{"compound": "Al1 La2 Mg1", "space_group": "No. 123", "system": "(1 1 0) facet, 8.0 Å film", "method": "PET-MAD-S 1.6 (machine-learned potential)", "surface energy per unit area [J/m^2]": 0.84}
{"compound": "Pt2 Si1 Sr1", "space_group": "No. 180", "system": "(11-20) facet, 7.2 Å film", "method": "r2SCAN", "surface energy per unit area [J/m^2]": 1.42}
{"compound": "Ru1 Ta3", "space_group": "No. 225", "system": "(1 1 0) facet, 6.8 Å film", "method": "MACE-MPA-0 (machine-learned potential)", "surface energy per unit area [J/m^2]": 2.57}
{"compound": "F6 Ge1 Li1 Rb1", "space_group": "No. 149", "system": "(11-20) facet, 7.8 Å film", "method": "r²SCAN+D3(BJ)", "surface energy per unit area [J/m^2]": 0.76}
{"compound": "Cu2 Mn1 Ni1", "space_group": "No. 119", "system": "(1 0 0) facet, 5.4 Å film", "method": "r²SCAN+rVV10", "remark": "doubtful: it includes the strain energy of another functional's geometry", "surface energy per unit area [J/m^2]": 2.21}
{"compound": "Ni3 O6 Tl1", "space_group": "No. 12", "system": "(0 1 0) facet, 4.2 Å film", "method": "PBEsol", "surface energy per unit area [J/m^2]": 1.12}
{"compound": "Ca1 La2 Zn1", "space_group": "No. 99", "system": "(1 1 0) facet, 7.7 Å film", "method": "PBEsol", "surface energy per unit area [J/m^2]": 0.76}
{"compound": "Ga3Al2P4Sb", "space_group": "Cm", "system": "(010) surface, 5.9 Å film", "method": "r²SCAN+SOC", "remark": "doubtful: it includes the strain energy of another functional's geometry", "surface energy per unit area [J/m^2]": 0.88}
{"compound": "Mg1 S2 Te1 Zn2", "space_group": "No. 44", "system": "(1 0 0) facet, 8.0 Å film", "method": "PBEsol", "surface energy per unit area [J/m^2]": 0.35}
{"compound": "Cd1 O3 Sn1 Zn1", "space_group": "No. 11", "system": "(0 1 0) facet, 8.8 Å film", "method": "HSE06", "surface energy per unit area [J/m^2]": 0.52}
{"compound": "Cd1 Mg1 Se3 Zn1", "space_group": "No. 186", "system": "(10-10) facet, 3.6 Å film", "method": "r²SCAN+D3(BJ)", "surface energy per unit area [J/m^2]": 0.42}
{"compound": "Ca6Zn5Ga", "space_group": "Cmmm", "system": "(010) surface, 22.9 Å film", "method": "r2SCAN", "surface energy per unit area [J/m^2]": 0.74}
{"compound": "Cl1 H1 Ni1 O1", "space_group": "No. 160", "system": "(0 1 0) facet, 6.5 Å film", "method": "PBEsol", "surface energy per unit area [J/m^2]": 0.44}
{"compound": "P2 Pt5", "space_group": "No. 15", "system": "(0 0 1) facet, 7.3 Å film", "method": "PET-OMAD-S (machine-learned potential)", "surface energy per unit area [J/m^2]": 1.59}
{"compound": "Ag3 Ca1 Ga3", "space_group": "No. 11", "system": "(0 1 0) facet, 10.9 Å film", "method": "mBEEF", "remark": "doubtful: it includes the strain energy of another functional's geometry", "surface energy per unit area [J/m^2]": 0.73}
{"compound": "AuCu4", "space_group": "I4/m", "system": "(110) surface, 8.3 Å film", "method": "EAM (force field)", "surface energy per unit area [J/m^2]": 1.64, "observed": "Cu0.8Au0.2 (alloy): mean surface energy = 1.16 J/m² (1123 K)"}